Computed values

tetragonal AlPO4 [I-4, #82], Al-site Si (Si_Al), 1 in 5; PET-OMat-S (machine-learned potential); substitution energy 2.89 eV
trigonal Mg2Cd4S5Se [P3m1, #156], Mg-site Ag (Ag_Mg) (next to 1 S and 3 Se), 1 in 6; MACE-MPA-0 (machine-learned potential); substitution energy 2.77 eV
TiO2-II, (010)-oriented surface, 11.2 Å film; DFT-r2SCAN; electron affinity χ 4.43 eV; vs measured: TiO2 (rutile, P42/mnm): electron affinity 3.9 eV (approximate)
Mn2Fe3Co3 [R-3m]; DFT-PBE; density of states within about 0.4 eV of the Fermi energy 0.961 states/eV per atom; spin polarisation near the Fermi level 24.79 %; maximum site-projected spin moment 2.587 Bohr magnetons